| Compound | Symmetry | Case | Functional | Remark | Result |
|---|---|---|---|---|---|
| (1 1 0)-oriented Hf$_2$NiC surface | Cmcm, orthorhombic | d$_{slab}$ = 16.4 Å | PBEsol | - | E$_{vac}$ − E$_F$ 3.5 eV |
| Ni$_4$AuAgIn$_6$ | P2/m, monoclinic | neutral missing nickel atom (site 2 of 4), calculated in a cell of 36 atoms | HSE06 | - | density of electronic states g(E) within roughly 0.4 eV on either side of the Fermi level 0.357 states/eV per atom |
| CuSn2 | Fm-3m | - | SOGGA | - | cell volume per atom 21 A^3/atom |
| Cu$_2$ZnGeTe$_4$ | I-42m, tetragonal | niobium dopant on a zinc site, 1 of 5 replaced | HSE06 | doubtful | calculated maximum gap around the Fermi energy 0.549 eV; calculated energy gap between occupied and unoccupied states 0.000 eV |
| Rh$_4$InSe$_8$ | F-43m, cubic | iodine dopant on a selenium site (3-fold site), doped with 3.12% iodine | HSE06 | - | density of electronic states g(E) within roughly 0.4 eV on either side of the Fermi level 0.444 states/eV per atom |
| BaYCo4P4 | P4/mmm | - | r²SCAN | - | lattice parameter a 3.734 Å; lattice parameter c 11.15 Å |
| La$_2$VPt$_3$Si$_4$ | P-4m2, tetragonal | zinc dopant on a silicon site (site 2 of 3), 1 of 16 replaced | r²SCAN | doubtful | net magnetic moment of the simulation cell (spin only) 8.68 Bohr magnetons |
| SrCa3Pd4Ag4 | Pmm2 | - | PET-OMat-S (machine-learned potential) | - | cell volume per atom 21 A^3/atom |